Computed values

GaCo2Er6 (space group Immm, #71) by DFT-r2SCAN => mean Bader charge (Er) 0.96 e, mean Bader charge (Co) -1.81 e, mean Bader charge (Ga) -2.14 e
C12H8CoN4 (space group C2/c, #15) by r2SCAN+rVV10 shifted to the HSE06 gap => refractive index at 589 nm (along b) 1.72, refractive index at 589 nm (perpendicular to the ab plane) 1.78, refractive index at 589 nm (along a) 2.13
C3H5N7O2 (space group Cc, #9) by r2SCAN+rVV10 => formation energy -0.06 eV per atom
YPd4Ga6 (space group P-6m2) by DFT-r2SCAN => reflectance (450 nm) 56 %, reflectance (550 nm) 67 %, reflectance (633 nm) 69 %, reflectance (650 nm) 70 %